Simulation summary

## Mo diffusion along the Σ9 (221)[1-10] STGB in fcc Rh
DFT-PBEsol results
remark: the same calculation in r2SCAN missed its lab check
relative energy of substitutional Mo, referenced to the most stable Mo state there: 0.00 eV
relative stability of the Mo_Rh–V_Rh pair (energy above the most stable Mo state there): 1.60 eV
energy of interstitial or interstitialcy Mo above the most favourable Mo configuration there: 2.25 eV